Computed values

With r2SCAN, we obtain for intermetallic RhPd4Zn5 in P4/mmm a density of states within about 0.2 eV of the Fermi level of 0.259 states/eV per atom.
With PBEsol, we obtain for Au in Fm-3m (-2.4% uniaxial strain along [110]) a density of states within about 0.2 eV of the Fermi level of 0.281 states/eV per atom and a mean Fermi velocity of 13.53 10⁵ m/s.
With LDA+U, we obtain for HI2Nd in R3m (on the lattice of LaHI2) a hole mass (harmonic mean over directions) of 1.470 m_e and a largest spin moment on one atom of 2.913 μB.
With PBEsol, we obtain for CdO6STi in P-31c an electron effective mass of 1.01 m_e.
With r2SCAN, we obtain for CdCuGaHgS4 in I-4 a formation energy of -0.59 eV/atom.
With PBEsol, we obtain for AgC2LiN2 in R-3m (remark: without LO-TO splitting) a highest zone-center phonon of 2207 cm-1.
With SevenNet-l3i5 (machine-learned potential), we obtain for Ba2GeO6Sn in P4/mmm a bulk modulus of 140 GPa.
Calculations on intermetallic W2Co3Al3 in P4mm (on the lattice of Ti2Co3Al3) with LDA yield a calculated band gap of 0.00 eV.